Simulation summary

Task: estimate the SevenNet-l3i5 (machine-learned potential) result for the (11-20) surface of Sc2Zr3Zn2 (R3m) (9.5 Å film).
Answer: surface energy 0.84 J/m²

Task: estimate the HSE03 result for the (001) surface of Nb₂W (I4/mmm) (d_slab = 9.7 Å) (remark: doubtful: it includes the strain energy of another functional's geometry).
Answer: surface energy 2.67 J/m²

Q: What does DFT-r2SCAN give for the (010) surface of LuH2O2Cl (P21/m) (5.2 Å film)?
A: The surface energy is 0.65 J/m².

Q: What does DFT-r2SCAN give for the (110) surface of TaCoNiAl (F4̄3m) (d_slab = 8.3 Å)?
A: The surface energy is 2.15 J/m².